First-principles data

crystal; space group; system; method; remark; result
HF/MoSi2(110) (tetragonal phase, Mo/Si-terminated); -; -; detailed balance with unit sticking on rev-vdW-DF2; this method missed its lab check on binding energies; "log10 of the thermal desorption rate constant k_des in s⁻¹ at 200 °C 11.0; log10 of the thermal desorption rate constant k_des in s⁻¹ at 300 °C 11.5; log10 of the thermal desorption rate constant k_des in s⁻¹ at 400 °C 11.9"
Si2Cl6 on θ = 0.5 ML O (threefold hollows, 2×1) on Mo(110); -; 0.89 intact molecules per nm²; r2SCAN+rVV10; at best metastable, as a reacted form is lower in r2SCAN+rVV10; "Bader charge on the adsorbate (net, positive for electron loss) -0.02 e; ΔWF on adsorption -0.34 eV"
hexagonal Os; P6_3/mmc; isolated 0.71 nm thick (10-10) slab, thickness 6 atomic layers, two Os-terminated surfaces, each cut 0.79 Å above the underlying layer, T = 300 K, I ∥ [1-210]; PBEsol on rescaled r2SCAN geometries; "not checked against measurements; functionals differ widely on its moments"; "conductance per unit width in the ballistic limit (Fermi energy shifted by -0.2 eV) 15.1 G₀/nm; conductance per unit width in the ballistic limit (Fermi energy shifted by -0.1 eV) 16.3 G₀/nm; conductance per unit width in the ballistic limit (Fermi energy shifted by +0.1 eV) 14.0 G₀/nm; conductance per unit width in the ballistic limit (Fermi energy shifted by +0.2 eV) 13.3 G₀/nm"
c-[CH(SiH3)CHCHCHCH] adsorbed on Mo3Si(110) with Si termination; -; -; RPBE//rev-vdW-DF2; the same calculation in rev-vdW-DF2 missed its lab check; "ΔE_ads (negative for stable adsorption) -0.65 eV; formation energy relative to SiH4(g), CH4(g) and H2(g) 6.03 eV"
H-decorated N_Si near the (001) Si–SiO2 interface; -; 2.8 angstroms inside the silicon from interface 1; DFT-r2SCAN; "one site in one model; includes a wider rearrangement of the stack; not checked against measurements"; reaction energy ΔE for passivation with a reservoir of H2 molecules (Fermi level in the middle of the silicon band gap, negative when exothermic) -0.75 eV
amorphous In-Zn mixed oxide with a molar In-to-Zn ratio of 1:5; -; "Zn atom (bonded to 4 O; 2.58 Å from the defect) at interstitial H (charge +1; as a hydroxyl; nearest metals Zn at 2.5 Å, Zn at 2.5 Å, Zn at 2.6 Å, Zn at 2.7 Å and Zn at 2.8 Å)"; DFT-r2SCAN; "not checked against measurements; a learned potential made the glass; includes a lasting rearrangement of the glass; without the cell's charged background, about 0.2 eV higher per unit of positive charge; with the core hole its sign may differ"; "initial-state ΔBE(Zn 1s) vs. the Zn mean in the defect-free film -0.03 eV; ΔEB(Zn 1s, initial state) with respect to the same site in the defect-free cell 0.08 eV"
hydroxylated monoclinic HfO2(-111), with 2.3 terminal OH and 2.3 bridging OH per nm²; -; "surface O atom (bonded to H and Hf, and to Hf of the adsorbate; donating an H bond to O; 0.3 Å above the adsorbate-free surface's top heavy atom) beside intact adsorbed Hf(OMe)4, coverage 0.76 per nm²"; HSE06 ΔSCF on r2SCAN+rVV10 geometries; "its lab check passed, but had no case like this; a bond of the surface opens"; "binding energy Eb of the oxygen 1s level with respect to the vacuum level of the surface without adsorbates (calibrated to one measured line) 536.54 eV; O 1s binding energy shift relative to the substrate peak 1.35 eV"
tetragonal CuAl2; I4/mcm; gallium diffusion via vacancies, at an Al lattice site with a paired Al vacancy, rich limits bounded by the pure elements or by spontaneously forming vacancies, no competing compounds included; PBEsol on r2SCAN geometries; "the same calculation in r2SCAN missed its lab check; an upper bound; diffusion in real samples may be far faster"; "Q with thermal equilibrium vacancies (Cu-rich limit) 1.80 eV; Q with thermal equilibrium vacancies (Al-rich limit) 2.06 eV"
tetragonal Pt5InAs; P4/mmm; at the r2SCAN equilibrium geometry; DFT-r2SCAN; -; "ballistic-limit conductance per cross-sectional area, current crossing the (001) plane 0.208 ×10¹⁵ S/m²; ballistic-limit conductance per cross-sectional area, current crossing the (100) plane 0.163 ×10¹⁵ S/m²; ballistic-limit conductance per cross-sectional area, current crossing the (110) plane 0.167 ×10¹⁵ S/m²; ballistic-limit conductance per cross-sectional area, current crossing the (101) plane 0.178 ×10¹⁵ S/m²; ballistic-limit conductance per cross-sectional area, current crossing the (111) plane 0.172 ×10¹⁵ S/m²"
the aqueous oxidation of the Si-C bond of Si(OSiH3)3-CH3 (a cluster model of a low-k organosilicate) by HO2⁻; -; 3 further explicit waters, etchant at 1 mol/L, multistep oxidation; ωB97M-V/C-PCM//B3LYP-D4; "this method missed its lab check; probably too high, as this functional overestimates saddles with a long O-O bond"; "ΔG‡(25 °C, largest rise from reactants or any earlier minimum) 116.4 kJ/mol; lg(k/s⁻¹) per bond from Eyring theory at 25 °C and c(etchant) = 1 mol/L -7.6"
amorphous SiBCN (hydrogen content 8 at.%, cell composition Si28B24N54C8H10); -; reaction B-N + HF → B-F + H-N of one molecule with one B-N bond, one representative bond, d(B–N) = 1.43 Å, forming ∠B–N–B = 111° and 123°, attacked B bound to 3 N, leaving N to 3 B; r2SCAN+rVV10; "barely checked against measurements; the glass is a bond-switching model; this glass's gap and easiest reactions may be those of defects; probably about 0.2 eV too low, to judge by coupled cluster on molecules; the attacked bond doesn't fully break"; "transition state energy ETS (referenced to the free gas and pristine glass) 0.61 eV; ΔE‡ relative to the molecule's lowest minimum beside the bond 1.49 eV"
the reaction HCl* → Cl* + H* on Ru(0001) precovered with 7.9 Cl per nm²; -; 1.02 nm² cell; rev-vdW-DF2; this method missed its lab check on clean surfaces' barriers; "forward barrier Ea,fwd, referenced to the adsorbed reactant 0.47 eV; reverse activation energy relative to the separately adsorbed products 0.66 eV; ETS relative to the gas-phase reactant 0.30 eV"
a-InGaZnO4 cooled at a rate of 3 × 10¹² K/s; -; O atom (neighbours Ga at 1.95 Å (which has 5 O), Zn at 2.00 Å (5 O), In at 2.15 Å (5 O), In at 2.37 Å (6 O)), quenched sample no. 1, free of defects, convolved with a 1 eV broadening function, energies calibrated on the observed peak of ZnO; r2SCAN with a full core hole; "not checked against measurements; a learned potential made the glass"; "O K-edge σ_abs at peak 1 of 2 1.03 Mb; O K-edge absorption cross section at the 2nd of 2 peaks 0.80 Mb"
BBr3 (solid); -; molecular crystal in the P63/m structure, primitive cell of 2 formula units; rev-vdW-DF2; "this method missed its lab check on differences between like compounds; this functional's sublimation energies depend on the pseudopotentials"; "static-lattice sublimation energy 52.1 kJ/mol; solid-to-gas enthalpy change at 298 K 47.2 kJ/mol; cohesive energy of the crystal relative to unrelaxed molecules 52.1 kJ/mol; monomer relaxation energy E(optimized) − E(crystal geometry) 0.0 kJ/mol"
amorphous Si3N4 film surface with NH2 and NH site densities of 4.3 and 4.3 nm⁻², respectively; -; "RuO4 adsorbed on a full inhibitor layer of 1,2,4-triazole (bound by triazole + NH2* → C2H2N3* + NH3; 3.4 per nm²), less one molecule per cell,, 1.16 nm² of surface per supercell"; transition-state theory on HSE06-D3(BJ)//r2SCAN+rVV10; "not checked against measurements; one patch of a glass that a learned potential made; the slab has a lower form; with estimated vibrations"; "Arrhenius Ea for molecular desorption at 250 °C 0.51 eV; log10 of the first-order rate constant for molecular desorption in s⁻¹ at 150 °C 9.3; log10 of the first-order rate constant for molecular desorption in s⁻¹ at 250 °C 10.5; log10 of the first-order rate constant for molecular desorption in s⁻¹ at 350 °C 11.3"
otherwise H-covered Ge(001)-2×1; -; "reaction SiH2CH3* → SiH* + CH4(g) (elimination from an adsorbed fragment; the group's CH3 leaves with one of its own H atoms) at the two atoms of one dimer (Ge-SiH2CH3 and Ge-H), 2.56 nm² cell"; ωB97M-V//r2SCAN+rVV10; not checked against measurements; "reaction energy to the separated products 1.84 eV; surface reaction energy excluding product desorption 1.64 eV; E_des of the gaseous product 0.20 eV"
H adatom on Rh(111) precovered with 11.9 F atoms per nm²; -; slab area 1.01 × 10⁻¹⁴ cm² per cell; rev-vdW-DF2; -; d_min(H–Rh), adsorbate H to surface Rh 1.77 Å
orthorhombic NbNiB2; Pnma; geometry optimized at the r²SCAN level, axis convention b < a < c; DFT-r2SCAN; -; "(ρ₀λ)_a, constant mean free path 15.2 ×10⁻¹⁶ Ω m²; ρ₀λ product along b (constant mean free path approximation) 20.7 ×10⁻¹⁶ Ω m²; ρλ along the c axis at constant λ 47.9 ×10⁻¹⁶ Ω m²; ratio λ/⟨σ⟩ of mean free path to direction-averaged conductivity (constant λ) 22.2 ×10⁻¹⁶ Ω m²"
gas-phase reaction ZrCpI3 → ZrCpI2 + I; -; -; CCSD(T)//PBE0-D3(BJ); not checked against measurements; BDE_298 315.8 kJ/mol
nitrogen outdiffusion at the copper (100) surface; -; from the preferred subsurface site in the top 2.15 Å to the preferred adsorption site, at 1.7 N atoms per nm²; RPBE + harmonic transition-state theory on rescaled rev-vdW-DF2 geometries and vibrations; -; "log₁₀ k (T = 200 °C, k in s⁻¹) 12.2; log₁₀ k (T = 300 °C, k in s⁻¹) 12.3; log₁₀ k (T = 400 °C, k in s⁻¹) 12.5"
Zn on Mo's site in free-standing monolayer 2H-MoS2; -; -; rev-vdW-DF2; such values missed their lab check; "(+/0) defect level above the top of the valence band 0.10 eV; (+/0) defect level below the bottom of the conduction band 1.63 eV; Fermi-level position of the +1/0 charge-state transition, with the vacuum level as zero -6.06 eV; (0/-) defect level above the top of the valence band 1.01 eV; (0/-) defect level below the bottom of the conduction band 0.71 eV; Fermi-level position of the 0/-1 charge-state transition, with the vacuum level as zero -5.15 eV"
a shorted capacitor of tetragonal (P4mm) PbTiO3 (001) between V(001) electrodes; -; 17 cation planes thick, ending in PbO, bcc V strained to fit the film, abrupt single-domain model; PBEsol with a finer k-mesh on r2SCAN+rVV10 geometries; "the same calculation in r2SCAN+rVV10 missed its lab check; the electrode is strained by up to 7.9%; carriers spilled into the film in r2SCAN+rVV10, so barriers and fields reflect a pinned band edge, not the interface; includes any change in the interface's bonding"; change in electron Schottky barrier height on polarization reversal (P away from minus toward the electrode) -0.04 eV
CaNi2Ge2; I4/mmm; (101) top surface, current along [010], single crystal with fully diffuse surfaces; r2SCAN + a Boltzmann size-effect model; "not checked against measurements; its bulk resistivity comes from a calculation that missed its lab check"; "ρ(295 K) of a square wire, w = h = 5 nm 37.1 μΩ cm; ρ(295 K) of a square wire, w = h = 10 nm 28.2 μΩ cm; ρ(295 K) of a square wire, w = h = 20 nm 23.7 μΩ cm"
α-Al2O3; -; Ge_Al–V_Al center, charge +1, spin 3/2, about C3 symmetry, nucleus: O with 3 Al at 1.87 to 1.94 Å, with the most spin, mean of 3 alike; r2SCAN on HSE06 geometries; "a state with opposed spins is lower; the ground state is unsure"; "electric quadrupole interaction constant eQV_zz/h of O-17 -11.9 MHz; spin density integrated over the atom's Voronoi cell 0.725 electrons"
AlN; -; Be_Al–V_Al center, overall spin moment 2 μB when the defect charge is +2, 1 μB when it is +1; DD-r2SCAN; "the same atoms are lower as another defect; such values missed their lab check"; "reorganisation energy λ for q = +2, starting at the q = +1 equilibrium geometry 0.84 eV; Huang-Rhys parameter for charge state +2, from the relaxed geometry of charge state +1 12; effective phonon frequency ħΩ for charge state +2 in the +2/+1 configuration coordinate diagram 63 meV; reorganisation energy λ for q = +1, starting at the q = +2 equilibrium geometry 0.81 eV; Huang-Rhys parameter for charge state +1, from the relaxed geometry of charge state +2 11; effective phonon frequency ħΩ for charge state +1 in the +2/+1 configuration coordinate diagram 66 meV"
gaseous Mo(EtCp)H2⁻; -; quintet, anion of: (ethylcyclopentadienyl)dihydridomolybdenum; ωB97X-D3(BJ); a ground state's spin is unsure; "q_Hirshfeld(Mo) 0.06 e; stockholder (Hirshfeld) charge on the ethylcyclopentadienyl ligand -0.53 e; Hirshfeld charge on each terminal H atom bonded to the central Mo -0.27 e; Hirshfeld spin on Mo 3.52; Hirshfeld spin population on the ethylcyclopentadienyl ligand 0.37; integrated spin density per monoatomic H ligand of the central Mo (Hirshfeld partitioning) 0.06"
Ir(111), with a quarter layer of O in fcc hollows (2×2); -; "surface O atom (bonded to 2 Ir, and to Ru of the adsorbate; 0.4 Å above the adsorbate-free surface's top heavy atom) beside the adsorbed product of the step RuCp2 → Ru(C5H5)* + C5H5*, coverage 0.98 per nm²"; r2SCAN+rVV10; the product may have lower forms; "shortest O–Ir bond length 2.07 Å; longest O-Ir bond distance 2.10 Å; O(surface)-Ru(adsorbate) bond distance 1.98 Å"
hydroxylated bixbyite In2O3(111), with 3.4 bridging OH per nm²; -; loss peak (mostly the O-H stretch of OH bonded to three In) in the infrared difference spectrum (after less before, reacting groups only, field normal to the surface, 20 cm-1 line width) of the step O-H* + HfCl4 → O-HfCl3* + HCl, 1.8 nm² cell; r2SCAN+rVV10; "such values missed their lab check in r2SCAN+rVV10; the product may have lower forms"; harmonic normal-mode frequency 3785 1/cm
Mo-doped W(110) (one substitutional Mo in the topmost layer); -; -; RPBE on rescaled rev-vdW-DF2 geometries; the same calculation in rev-vdW-DF2 missed its lab check on pure metals; "ΔE_sub (Mo from Mo(s), W to W(s)) -0.18 eV; energy of segregation from the corresponding site 4.4 Å deep to this site (negative if favorable) -0.15 eV"
Si-doped antipolar orthorhombic Pbca HfO2 with 6.25% of the cation sites occupied by Si; -; epitaxially strained to the (001) plane of the polar phase at -3% biaxial strain, in its own lowest-energy orientation, single Hf30Si2O64 SQS; DFT (LDA); not checked against measurements; energy difference from the polar Pca2_1 film, E − E_film(Pca2_1) -42.5 meV per formula unit
zinc blende Si0.5Ge0.5; -; B_Si–V_Si center, an ordered alloy, charge 0, spin 1/2, about Cs symmetry, nucleus: Si with 4 Ge at 2.41 Å, 6.1 Å from the atom with the most spin; DFT-HSE06; the isotropic part lacks core polarization; "weakest principal silicon-29 hyperfine coupling -7.95 MHz; intermediate-magnitude principal value of the ²⁹Si hyperfine tensor -8.48 MHz; largest-magnitude principal value of the ²⁹Si hyperfine tensor -13.6 MHz"
rhombohedral ordered PbZr0.5Ti0.5O3; R3m; Cr_Zr center; DFT-r2SCAN; -; Cr site-projected magnetic moment inside the PAW augmentation sphere, defect charge -1 2.59 μ_B